According to ωB97M-V//ωB97X-D3(BJ), the gas-phase dissociation Fe(acac)2 → Fe(acac) + acac (acac: acetylacetonato) (remark: not checked against measurements; a ground state's spin is unsure) has a BDE at 0 K of 4.91 eV. At the ωB97M-V//ωB97X-D3(BJ) level, gas-phase ZnCl(OSiH₃) fragmenting into Zn(OSiH₃) and atomic chlorine (remark: not checked against measurements) shows a BDE at 0 K of 4.48 eV. At the B2GP-PLYP-D3(BJ)//ωB97X-D3(BJ) level, the gas-phase dissociation ZnCl(OtBu) → ZnCl + OtBu (remark: not checked against measurements) shows a BDE at 0 K of 3.70 eV. According to B2GP-PLYP-D3(BJ)//ωB97X-D3(BJ), gas-phase IrCl(CO)₃ fragmenting into Ir(CO)₃ and atomic chlorine (remark: not checked against measurements) has a BDE at 0 K of 3.98 eV. According to B2GP-PLYP-D3(BJ)//ωB97X-D3(BJ), Zn(NH₂)(g) dissociating to Zn(g) and NH₂(g) (remark: not checked against measurements) has a BDE at 0 K of 1.03 eV. According to B2GP-PLYP-D3(BJ)//ωB97X-D3(BJ), the Si–I bond in gas-phase SiI (remark: not checked against measurements) has a BDE at 0 K of 3.02 eV. According to PBE0-D3(BJ)//ωB97X-D3(BJ), the gas-phase dissociation MoCp(NH2)2 → MoCp(NH2) + NH2 (remark: not checked against measurements; a ground state's spin is unsure) has a BDE at 0 K of 3.13 eV. According to B2GP-PLYP-D3(BJ)//ωB97X-D3(BJ), the gas-phase dissociation BMe2(OSiH3) → BMe2 + SiH3O (remark: not checked against measurements) has a BDE at 0 K of 6.43 eV. At the PBE0-D3(BJ)//ωB97X-D3(BJ) level, the gas-phase dissociation InCl(NEt2) → In(NEt2) + Cl (remark: not checked against measurements) shows a BDE at 0 K of 2.53 eV. At the PBE0-D3(BJ)//ωB97X-D3(BJ) level, gas-phase TiHF₃ fragmenting into TiF₃ and atomic hydrogen (remark: not checked against measurements) shows a BDE at 0 K of 2.26 eV. At the B2GP-PLYP-D3(BJ)//ωB97X-D3(BJ) level, gas-phase SnF₄(CO) fragmenting into SnF₃(CO) and atomic fluorine (remark: not checked against measurements) shows a BDE at 0 K of 4.63 eV. At the PBE0-D3(BJ)//ωB97X-D3(BJ) level, the gas-phase dissociation Ir(hfac)(cod) → Ir(cod) + hfac (cod: 1,5-cyclooctadiene, hfac: hexafluoroacetylacetonato) (remark: not checked against measurements) shows a BDE at 0 K of 5.39 eV.